A C atom (bonded to 3 H and N; C-N 1.43 Å) of intact adsorbed Ta(NMe2)5 on pristine monoclinic ZrO2(-111) (surface coverage 0.75 nm⁻²) was studied in PBEsol ΔSCF on r2SCAN+rVV10 geometries (remark: its lab check passed, but had no case like this; partly dissociated, with a bond stretched by over 18%), where its C 1s BE (vs. E_vac of the adsorbate-free surface, one-point calibration to experiment) equals 290.67 eV. A C atom (in C6H8N, which has no bond to the surface; bonded to H and 2 C; one of 5 alike) of reacted aniline (turned into C6H8N (with H from the slab, with no bond to the surface)) on GaN(0001) with three OH and one H2O per four outermost Ga atoms, one on each (surface coverage 0.95 nm⁻²) was studied in HSE06 ΔSCF on r2SCAN+rVV10 geometries (remark: its lab check passed, but had no case like this; the slab has an unscreened polarization field; the surface is metastable, as it has a lower form; the slab's own field lowers the top's lines by roughly 0.2 eV against the substrate's; other products may be lower), where its C 1s BE (vs. E_vac of the adsorbate-free surface, one-point calibration to experiment) equals 290.36 eV. A C atom (bonded to H and 2 O) of intact adsorbed HCOOH on clean Pt(111) (surface coverage 0.94 nm⁻²) was studied in RPBE ΔSCF on r2SCAN+rVV10 geometries, where its C 1s core-level binding energy (CLBE, Fermi-level reference, aligned to one measured peak) equals 287.37 eV. A C atom (in C16H41HfN4; bonded to 2 H, N and C; C-N 1.47 Å, C-C 1.53 Å) of reacted Hf(NEt2)4 (turned into C16H41HfN4 (with H from the slab, on O)) on Al2O3 (amorphous, 7.2 surface OH per nm²) (surface coverage 0.45 nm⁻²) was studied in PBEsol ΔSCF on r2SCAN+rVV10 geometries (remark: its lab check passed, but had no case like this; one small patch, and a learned potential made the glass; the surface is metastable, as it has a lower form; other products may be lower), where its C 1s BE (vs. E_vac of the adsorbate-free surface, one-point calibration to experiment) equals 290.08 eV. Within r2SCAN ΔSCF on r2SCAN+rVV10 geometries, a C atom (in C6H16NSi; bonded to 3 H and C; one of 4 alike) of reacted SiH3(NiPr2) (split into C6H16NSi (on Ga and O) and H (on Ga)) on clean β-Ga2O3(010) slab (surface coverage 0.73 nm⁻²) (remark: its lab check passed, but had no case like this; the surface is metastable, as it has a lower form; other products may be lower) is found to have a C 1s BE (vs. E_vac of the adsorbate-free surface, one-point calibration to experiment) of 290.78 eV. Within HSE06 ΔSCF on r2SCAN+rVV10 geometries, a C atom (in C4H12InN2; bonded to 3 H and N; C-N 1.46 Å; one of 2 alike) of the adsorbed product of the step O-H* + In(NMe2)3 → O-In(NMe2)2* + HNMe2 on hydroxylated wurtzite ZnO(0001) surface with 5.6 OH per nm² in bridge sites (surface coverage 0.92 nm⁻²) (remark: its lab check passed, but had no case like this; the slab has an unscreened polarization field; the slab's own field lowers the top's lines by roughly 0.2 eV against the substrate's; the product may have lower forms) is found to have a C 1s BE (vs. E_vac of the adsorbate-free surface, one-point calibration to experiment) of 288.78 eV. Within PBEsol ΔSCF on r2SCAN+rVV10 geometries, a C atom (bonded to 3 H and C; 2.6 Å above the adsorbate-free surface's top heavy atom) of intact adsorbed AlEt3 on clean β-Si3N4(0001) slab (surface coverage 0.67 nm⁻²) (remark: its lab check passed, but had no case like this; the surface is metastable, as it has a lower form; at best metastable, as a reacted form is lower) is found to have a C 1s BE (vs. E_vac of the adsorbate-free surface, one-point calibration to experiment) of 290.89 eV. Within r2SCAN ΔSCF on r2SCAN+rVV10 geometries, a C atom (bonded to 2 H and 2 C) of intact adsorbed Si(nPr)(OMe)3 on clean Mo(110) (surface coverage 0.65 nm⁻²) (remark: its lab check passed, but had no case like this; at best metastable, as a reacted form is lower; the hole is probably overscreened in this small cell; a charge-transfer final state, so the main line may lie higher) is found to have a C 1s core-level binding energy (CLBE, Fermi-level reference, aligned to one measured peak) of 286.62 eV.